First-principles data

At the rev-vdW-DF2//r2SCAN+rVV10 level, the etch step (*Si)SiF3 + HF(g) → *SiH + SiF4(g) (HF breaking the last Si-Si back bond; once the site has reacted with 2 F2) on F-Si(110) surface with each top Si atom singly terminated (simulation cell of 1.25 nm²) (remark: not checked against measurements) shows an adsorption energy before reaction (negative if bound) of -0.21 eV.